Task: estimate the r2SCAN meta-GGA result for NaTh (space group Cmmm).
Answer: V/N 33.6 A^3/atom

Q: What does PET-OMat-S (machine-learned potential) give for the Pt2Mo-type VNi2(001) surface (t_film = 7.5 Å)?
A: The γ_surf is 2.52 J m⁻².

Task: estimate the DFT (PBE) result for the point defect Pb_{Sc} in a sheet of GeSc2Te4 (1 out of 8) (remark: doubtful).
Answer: vacuum work function 5.36 eV

Q: What does r2SCAN+rVV10 give for the (001) surface of Co3B (space group Pnma) (10.9 Å film)?
A: The total magnetic moment per atom is 1.08 μ_B/atom.

Task: estimate the revPBE result for the ordered Hf0.5Ti0.5Si(010) surface (space group No. 11) (t_film = 5.6 Å).
Answer: vacuum work function 3.83 eV

Task: estimate the DFT (PBEsol) result for ordered Sn0.375Si0.625 (space group No. 25).
Answer: calculated energy separation between the highest filled and lowest empty states 0.000 eV

Q: What does PW91 give for the Fe2RhCo(110) surface (space group No. 123) (t_film = 8.2 Å) (remark: doubtful: it includes the strain energy of another functional's geometry)?
A: The γ_surf is 2.26 J m⁻².

Q: What does PBE0@PBE give for the ordered Ge0.5Si0.5O2(010) surface (space group No. 65) (t_film = 9.2 Å)?
A: The calculated VBM–CBM gap is 4.69 eV.